DFT results

crystal  symmetry  case  theory  result
ZrTa3C4  I4/mmm  -  r²SCAN+DMFT at 600 K with a fixed double counting, paramagnetic  paramagnetic DMFT band gap 0.0 eV; DMFT mass enhancement 1.03; Sommerfeld parameter γ per f.u. in dynamical mean-field theory (DMFT) 5.6 mJ/(mol K²); largest instantaneous local magnetic moment along one axis from DMFT 1.60 μB; largest dynamically screened local magnetic moment along a single axis in the paramagnetic phase (DMFT) 0.04 μB
La2LiMoO6  P2_1/c, No. 14  j: 0.0, double counting: following, bands: pbesol, kelvin: 600  PBEsol+DMFT at 600 K with J = 0 eV, paramagnetic  paramagnetic DMFT band gap 0.0 eV; largest dynamically screened local magnetic moment along a single axis in the paramagnetic phase (DMFT) 0.73 μB; largest instantaneous local magnetic moment along one axis from DMFT 1.53 μB
Nb3Mn3C  Fd-3m  double counting: fixed, bands: pbesol, kelvin: 600  PBEsol+DMFT at 600 K with a fixed double counting, paramagnetic  paramagnetic DMFT band gap 0.0 eV; DMFT mass enhancement 1.68; Sommerfeld parameter γ per f.u. in dynamical mean-field theory (DMFT) 44.1 mJ/(mol K²); largest dynamically screened local magnetic moment along a single axis in the paramagnetic phase (DMFT) 0.83 μB; largest instantaneous local magnetic moment along one axis from DMFT 2.20 μB
B2FeMn  P2_1/m, No. 11  double counting: fixed, bands: pbesol, kelvin: 600  PBEsol+DMFT at 600 K with a fixed double counting, paramagnetic  paramagnetic DMFT band gap 0.0 eV; DMFT mass enhancement 2.80; Sommerfeld parameter γ per f.u. in dynamical mean-field theory (DMFT) 40.3 mJ/(mol K²); DMFT persistent local moment 1.32 μB; largest instantaneous local magnetic moment along one axis from DMFT 2.27 μB